Computed values

| formula | symmetry | system | functional | remark | result |
|---|---|---|---|---|---|
| AgScP$_{2}$S$_{6}$ | P$\bar{3}$1c, #163 | two-dimensional structure, 2L | LDA | - | electron affinity 4.32 eV |
| YLa$_{3}$O$_{6}$ | Pm, #6 | neutral missing lanthanum atom (site 1 of 3), supercell of 30 atoms | GGA-PBE | doubtful | net spin moment of the cell 3 μB |
| Mg$_{2}$Au$_{3}$ | P$\bar{3}$m1, #164 | (0001) facet, 11.2 Å thin film | LDA | - | theoretical band gap 0.00 eV |
| ScInN2 | - | (11-20) film, about 7 Å thick, with Al for the outermost Sc | GGA-PBEsol | - | theoretical smallest direct gap 1.430 eV |